First-principles data

With DFT-r2SCAN, we obtain for an O atom (bonded to 2 In and 2 Zn; 3.70 Å from the defect) at interstitial H (charge -1; as a hydroxyl; nearest metals Zn at 2.3 Å, Zn at 2.5 Å, In at 2.7 Å, In at 2.9 Å and In at 2.9 Å) in a-In-Zn-O (cation ratio In:Zn = 2:1) (remark: not checked against measurements; a learned potential made the glass; it may ionize in a larger cell; metals trap two of the electrons, and in HSE06 such forms are almost never as stable as charge +1; includes a lasting rearrangement of the glass; without the cell's charged background, about 0.2 eV higher per unit of positive charge; with the core hole its sign may differ) an initial-state contribution to the O 1s binding energy shift from the average over O atoms in the defect-free film of -0.11 eV and an O 1s binding energy shift in the initial-state approximation, relative to the same atom without the defect of -0.31 eV.

With B3LYP-D4/C-PCM, we obtain for the aqueous cleavage of the Si-O bond of Si(CH3)2-O in the ring Si(CH3)2O(SiH2O)2 (a cluster model of a low-k organosilicate) by HF (explicit solvation by 3 further H2O, 1 mol dm⁻³ etchant, by an associative mechanism) (remark: this method missed its lab check) a free energy rise between the two structures that determine the ωB97M-V barrier (25 °C) of 97.3 kJ mol⁻¹.

Calculations on the (V$_{C}$–V$_{C}$) defect complex in 4H-carborundum (C_k–C_k site pair, M(q = -1) = 1 μ_B, M(q = -2) = 0 μ_B) with DFT-HSE06 (remark: such values missed their lab check) yield an emission FWHM at 0 K for hole capture in charge state -2 of 0.35 eV.

Calculations on Nb$_{Zn}$ in B4 zinc monoxide (charge state +3, free-carrier scattering neglected, defect concentration 1 × 10²⁰ cm⁻³, directionally averaged) with r2SCAN + T-matrix and Boltzmann transport (remark: this method missed its lab check on dopants that give free carriers; the defect's scattering is probably a little low; the change in the bonds probably reaches beyond the atoms calculated) yield a LTC at room temperature with the defect modelled solely by changes in interatomic force constants of 23.9 W/(m K).

Calculations on phosphorus atoms randomly occupying silicon lattice sites in cubic NiSi$_{2}$ (nickel disilicide) (space group #225) (c = 12.1/100 per lattice site, or 18% relative to Si sites only) with LDA on PBEsol geometries yield a N(E$_{F}$) of 0.33 states/(eV atom).

Calculations on MgCp2 adsorbed on bare W(110) (molecular adsorbate, areal density 0.88 nm⁻²) with r2SCAN+rVV10 (remark: this method missed its lab check; partly dissociated, with a bond stretched by over 18%) yield an adsorption energy, negative when adsorption is favourable of -3.01 eV.

Calculations on the reaction IrCl(CO)3(g) + 1/4 [AlH(CH3)2]2(g) → Ir(s) + 1/2 Al(CH3)Cl2(g) + 3 CO(g) + 1/2 CH4(g) with CCSD(T) with measured sublimation enthalpies yield a ΔH$_{rxn}$(298 K) of 0.02 eV.

With PBEsol in Quantum ESPRESSO on r2SCAN+rVV10 geometries, we obtain for a shorted FeCAP made of (001)-oriented Pca21 HfO$_{2}$ and Al(111) electrodes (8 cation layers thick, fcc Al strained to match the film, abrupt interfaces, single domain, polarization referenced to cubic fluorite) (remark: not checked against measurements; the electrode is strained by up to 7.3%) a normal component of the electric field within the film (negative if directed against the polarisation) of 0.2 MV/cm.

Calculations on the reactant complex of the gas-phase reaction RuCp2 + SiH(OSiH3)3 → RuHCp + Si(OSiH3)3(cyclo[CHCHCHCHCH]) (singlet; second reactant: a molecular model of a hydride; surface modeled: silica) with PBE0-D3(BJ)//ωB97X-D3(BJ) (remark: not checked against measurements) yield a ΔH(298 K) relative to separated reactants of 94.3 kJ mol⁻¹.

With r2SCAN+rVV10, we obtain for La,F-codoped polar orthorhombic ZrO$_{2}$ (Pca2₁) with La on 6.25% of cation sites and F on 3.12% of anion sites (unstressed, one Zr$_{30}$La$_{2}$O$_{62}$F$_{2}$ special quasi-random structure, single-domain, long axis labelled 1, positive 3 along the polarization relative to the fluorite parent phase) a clamped-ion e33 of 0.61 C/m2, an internal-strain contribution to the piezoelectric constant e33 of -2.31 C/m2 and a C33 at fixed internal atomic coordinates of 412 GPa.

Calculations on the protolysis of C$_{5}$H$_{8}$NO$_{4}$⁻ in water (C$_{5}$H$_{8}$NO$_{4}$⁻ ⇌ C$_{5}$H$_{7}$NO$_{4}$²⁻ + H⁺) (ligand, in any protonation state: L-glutamate) with PBE0-D3(BJ)/SMD//B3LYP-D4 with 12 explicit outer waters (remark: the method's mean absolute error on like measurements is 1.6 log units) yield an acid dissociation constant (pKa) at 25 °C of 9.4.

Calculations on an O atom (bonded to 2 In and 1 Ga; 3.19 Å from the defect) at an O vacancy holding two H (charge 0; as two H on metals; the missing O was bonded to 2 In and 2 Ga; nearest metals Ga at 1.7 Å, Ga at 2.2 Å, In at 2.4 Å, In at 2.4 Å and Zn at 3.6 Å) in amorphous In-Ga-Zn oxide (In:Ga:Zn = 4:2:3) with LAK on r2SCAN geometries (remark: such values missed their lab check; a learned potential made the glass) yield a ¹⁷O quadrupole coupling constant (C_Q) of 4.78 MHz.

With HSE06-D3(BJ)//r2SCAN+rVV10, we obtain for the reaction Si-H* + SiHCl3 → Si-Cl* + SiH2Cl2 on Si(100)-(2×1) with H-Si-Si-H surface dimers (one H per dimer atom) (lateral cell area: 1.18 nm²) (remark: r2SCAN+rVV10 missed its lab check on barriers) a barrier height measured from the adsorbed state of 1.55 eV and a TS energy relative to separated reactants of 1.10 eV.

Calculations on an In atom (neighbours O at 2.02, 2.05, 2.09 and 2.14 Å; nearest metal In at 3.14 Å; 2.15 Å from the defect) at an O vacancy (charge +1; the missing O was bonded to 4 In; nearest metals In at 2.2 Å, In at 2.2 Å, In at 2.3 Å, In at 2.3 Å and Ga at 3.8 Å) in a-InGaZnO (In:Ga:Zn = 3:1:1) with DFT-r2SCAN (remark: not checked against measurements; a learned potential made the glass; it may ionize in a larger cell; this method's Ga and In couplings were 30 to 70% too small in two measured radicals; the isotropic part lacks core polarization; this form is never the stable one in HSE06) yield an isotropic ¹¹⁵In HFCC of 107 MHz, a principal value of A(¹¹⁵In) with the smallest magnitude of 101 MHz, a second-strongest principal hyperfine coupling to the indium-115 nucleus of 101 MHz and a ¹¹⁵In hyperfine interaction along the principal axis of strongest coupling of 118 MHz.

Calculations on germanium interstitial in amorphous Ti$_{42}$C$_{17}$N$_{41}$ (largest-void insertion with ionic relaxation, mean of the per-site values) with PBEsol on r2SCAN geometries (remark: the same calculation in r2SCAN missed its lab check; a learned potential made the glass; single hops understate the barrier to diffusion) yield a minimum single-hop barrier of 0.92 eV and a transition-state solution energy for the easiest hop, relative to bulk germanium of 1.77 eV.

With DFT-r2SCAN, we obtain for an In atom (bonded to 5 O; 4.00 Å from the defect) at an O vacancy holding two H (charge 0; as two H on metals; the missing O was bonded to 1 In and 2 Ga; nearest metals Ga at 2.0 Å, Ga at 2.0 Å, In at 2.4 Å, Zn at 2.9 Å and Zn at 3.0 Å) in amorphous InGaZnO$_{4}$ (a-InGaZnO$_{4}$) (remark: not checked against measurements; a learned potential made the glass; with the core hole its sign may differ) an initial-state contribution to the In 1s binding energy shift from the average over In atoms in the defect-free film of -0.03 eV and an In 1s binding energy shift in the initial-state approximation, relative to the same atom without the defect of 0.14 eV.

With DFT-HSE06, we obtain for the (O$_{N}$–V$_{N}$) defect complex in β-trisilicon tetranitride (charge-state-specific ground-state geometry) (remark: the pair may not be bound; its two charges lie on unlike sites or axes; not checked against measurements) a defect level E(+2/0) − E$_{v}$, hydrostatic strain with ΔV/V₀ = -1.5% of 2.040 eV, a defect level E(+2/0) − E$_{v}$, hydrostatic strain with ΔV/V₀ = +1.5% of 2.003 eV, a defect level E(+2/0) − E$_{v}$, (001) biaxial strain of -2% of 1.995 eV, a defect level E(+2/0) − E$_{v}$, (001) biaxial strain of +2% of 2.043 eV, a defect level E(+2/0) − E$_{v}$ in the most stable orientation, uniaxially stressed along [100] to -1% strain of 1.970 eV and a defect level E(+2/0) − E$_{v}$ in the most stable orientation, uniaxially stressed along [100] to +1% strain of 1.976 eV.

Calculations on cyclo[C(CHCH$_{2}$)CHCHCHCH]* -> cyclo[C(CHCH)CHCHCHCH]* + H* on Al-terminated RuAl(100) with optB88-vdW//rev-vdW-DF2 (remark: not checked against measurements) yield a reaction energy for separately adsorbed reactants and products of 0.63 eV.

With rev-vdW-DF2//r2SCAN+rVV10, we obtain for the ligand transfer O* + SO2Cl2 → O-SO2Cl* + Cl*, which hands Cl to a top Ti atom (originally bonded to 5 O) on bare anatase TiO2(101) (1.55 nm² cell) (remark: not checked against measurements) a barrier height measured from the adsorbed state of 1.10 eV, a TS energy relative to separated reactants of 0.58 eV, an activation energy of the reverse reaction of 1.82 eV and an overall activation barrier (maximum energy increase from any state to a subsequent one) of 1.10 eV.

Calculations on a C dangling bond (backed by three Si, a C adatom over a second-layer C) with added H near the interface of SiO2 on the polar faces of 4H-SiC (model 2) (depth 0.4 Å in a-SiO$_{2}$ from interface 1, on Si-face 4H-SiC (0001)) with TASK (remark: one site in one model; shallow levels aren't counted; a lower structure may be missing; the defect moves or rebonds away from this site) yield an equilibrium defect charge at E$_{F}$ − E$_{V}$ = 0, referenced to the 4H-SiC valence band of 2 e and a stable defect charge in the n-type limit (E$_{F}$ = E$_{CBM}$) of 4H-SiC of 0.00 e.

Calculations on CH$_{2}$OH* → CH$_{2}$* + OH* on Ni-terminated δ-Ni$_{2}$Si(100) (b < a < c) with RPBE//rev-vdW-DF2 (remark: not checked against measurements) yield a reaction energy for separately adsorbed reactants and products of -0.67 eV.

Calculations on a surface Ti atom (bonded to H and 8 Si, and to B of the adsorbate; level with the adsorbate-free surface's top heavy atom) beside reacted B2H6 (rearranged) on pristine C54 TiSi$_{2}$(001) (coverage = 0.64/nm2) with RPBE ΔSCF on r2SCAN+rVV10 geometries (remark: its lab check passed, but had no case like this; the thin slab distorts; the surface is metastable, as it has a lower form; other products may be lower) yield a Ti 2p3/2 relative binding energy (substrate line set to zero) of 0.55 eV.

With scalar-relativistic MP2, we obtain for a two-atom system of uncharged Mg and Rh in free space (lowest potential curve found, separated-atom asymptote set to zero) (remark: not checked against measurements) an interaction potential at an internuclear distance of 0.5 Å of 1041.8 eV, an interaction potential at an internuclear distance of 0.6 Å of 588.1 eV, an interaction potential at an internuclear distance of 0.7 Å of 355.1 eV, an interaction potential at an internuclear distance of 0.8 Å of 222.3 eV, an interaction potential at an internuclear distance of 0.9 Å of 141.4 eV and an interaction potential at an internuclear distance of 1 Å of 89.36 eV.

Calculations on NH$_{3}$-assisted hydrolysis of the Si–C bond in Si(OSiH$_{3}$)$_{3}$-CH$_{3}$ (a low-k organosilicate cluster model) in aqueous solution (explicit solvation by 3 further H2O, 1 mol dm⁻³ etchant, by an associative mechanism) with ωB97M-V/SMD//B3LYP-D4 (remark: this method missed its lab check) yield a relative Gibbs energy of the pre-reactive complex (25 °C, separated reactants as zero) of 34.3 kJ mol⁻¹, a G(TS1) − G(separated reactants) for Si–O bond formation with H transfer at 25 °C of 69.9 kJ mol⁻¹, a Gibbs free energy of the intermediate (adduct) relative to the separated reactants at 25 °C of 58.8 kJ mol⁻¹, a Gibbs free energy of TS2 (Si–C bond cleavage with H transfer) relative to the separated reactants at 25 °C of 169.9 kJ mol⁻¹ and a ΔG$_{PC}$ relative to isolated reactants (T = 25 °C) of -70.2 kJ mol⁻¹.